Simulation summary

| compound | space group | system | functional | remark | result |
|---|---|---|---|---|---|
| MgCu2-type Al2Ca | - | neutral interstitial N (N(i)), 24 atoms per supercell | PBEsol | - | electronic density of states near the Fermi level (within about 0.4 eV) 0.453 states/eV per atom |
| MoFeAs2 | Pmn2_1 | W replacing Mo (W(Mo)), x_W = 12.5% | r2SCAN | - | electronic density of states near the Fermi level (within about 0.4 eV) 0.520 states/eV per atom; spin polarization P close to the Fermi level -30.29 %; net spin magnetization integrated over the cell 18.04 μ_B; maximum local spin moment 2.435 μ_B |
| AuSrSi3 | I4mm | +0.75% biaxial strain in the (001) plane, indexed on the ordered cell | LDA | - | electronic density of states near the Fermi level (within about 0.4 eV) 0.276 states/eV per atom |
| LaCoAl4 | Pmma | neutral Al-on-Co antisite, 24-atom cell | PBEsol | - | electronic density of states near the Fermi level (within about 0.4 eV) 0.448 states/eV per atom |
| TaVGeSi3 | P4mm | - | LDA | - | electronic density of states near the Fermi level (within about 0.4 eV) 0.362 states/eV per atom |
| VRuCoNiSi8 | Cm | - | MS2 | - | electronic density of states near the Fermi level (within about 0.4 eV) 0.348 states/eV per atom |
| ordered Sn0.1Ge0.7Si0.2 | R3m | Ga replacing Si (Ga(Si)) (next to 4 Ge), x_Ga = 16.7% | PBEsol | - | electronic density of states near the Fermi level (within about 0.4 eV) 0.100 states/eV per atom |
| Ni5Pt3Si8 | Pm | - | PBE | - | electronic density of states near the Fermi level (within about 0.4 eV) 0.307 states/eV per atom |
| ordered Si0.5Sn0.5 | P3m1 | Bi replacing Sn (Bi(Sn)) (site 1 of 3), 1 in every 12 substituted | PBE | doubtful | electronic density of states near the Fermi level (within about 0.4 eV) 0.244 states/eV per atom |
| NbZrTiN3 | Fmm2 | - | rSCAN | - | electronic density of states near the Fermi level (within about 0.4 eV) 0.420 states/eV per atom |
| InHf2C MAX phase | P6_3/mmc | P replacing C (P(C)), 1 in every 8 substituted | r2SCAN | - | electronic density of states near the Fermi level (within about 0.4 eV) 0.283 states/eV per atom |
| TaMoSSe3 | P3m1 | neutral Se-on-S antisite, 24-atom cell | PBE+D3(BJ) | doubtful | electronic density of states near the Fermi level (within about 0.4 eV) 0.356 states/eV per atom |
| ordered Hf0.5Zr0.5SeTe | P2/m | - | PBE+D3(BJ) | - | electronic density of states near the Fermi level (within about 0.4 eV) 0.247 states/eV per atom |
| ZrSi2 | Cmcm | neutral Si vacancy (next to 2 Si and 6 Zr), 30-atom cell | LDA | - | electronic density of states near the Fermi level (within about 0.4 eV) 0.263 states/eV per atom |
| Zr5Ge3 | P63/mcm | - | LDA | - | electronic density of states near the Fermi level (within about 0.4 eV) 0.511 states/eV per atom |
| ordered Si0.875Ge0.125 | R3 | Sb replacing Ge (Sb(Ge)), 1 in every 4 substituted | PBE | - | electronic density of states near the Fermi level (within about 0.4 eV) 0.185 states/eV per atom |